First-principles data

| Formula | Space group | System | Method | Remark | Result |
|---|---|---|---|---|---|
| Au5Cu2 | C2/c, no. 15 | - | r²SCAN+SOC | doubtful: it includes the strain energy of another functional's geometry | ΔH_f -0.02 eV atom⁻¹ |
| Zn5STe4 | Cm, no. 8 | phosphorus-for-tellurium substitution (site 2 of 2), sublattice concentration 1/12 | PET-MAD-S 1.6+D3(BJ) (machine-learned potential) | - | substitutional energy 0.79 eV |
| Ti4MoC4N | R-3m | W substituting for Mo, 1 in 4 | SG4 | - | mean density of states in a window of roughly ±0.4 eV centred on E_F 0.335 states/eV per atom |
| Y6Au4AlGa | I4/mmm, no. 139 | - | PBEsol | - | polycrystalline longitudinal elastic wave velocity v_l 3.887 km s⁻¹; isotropic aggregate V_S 2.005 km s⁻¹; elastic-constant Debye temperature T_D 237.0 K |
| AuSnSb (001) surface | P2_13, no. 198 | 13.3 Å slab | r²SCAN+SOC | - | theoretical energy band gap 0.00 eV |
| HfTi2V2N5 (110) surface | I4/mmm, no. 139 | 8.5 Å slab | HSE06 | - | vacuum work function 2.75 eV |
| Hf2ZrTiSe8 | P2/m, no. 10 | 2D sheet, number of layers: 1 | r2SCAN | doubtful: it includes the strain energy of another functional's geometry | ΔH_f -1.46 eV atom⁻¹ |
| MgCdZn5O7 | R3m, no. 160 | neutral cadmium on the zinc site (site 3 of 5), relative to the pure elements, supercell of 42 atoms | LDA | doubtful: it includes the strain energy of another functional's geometry | defect formation enthalpy ΔH_f 0.92 eV |
| MgYNi2Si2 (10-10) surface | P-3m1, no. 164 | 13.9 Å slab | PBEsol | - | vacuum work function 4.75 eV |
| K2Mg2CuAgSe4 | P-1, no. 2 | - | sX-LDA | - | theoretical energy band gap 2.84 eV |
| InGa3Al4As8 | Pm | neutral As vacancy (site 6 of 8), 64-atom cell | r²SCAN+D4 | - | M_tot per cell 0.999 μB; maximum spin magnetic moment on a single atom 0.121 μB |
| Ir6Al2B (111) surface | Fm-3m, no. 225 | 13.6 Å slab | r²SCAN+rVV10 | - | vacuum work function 5.45 eV |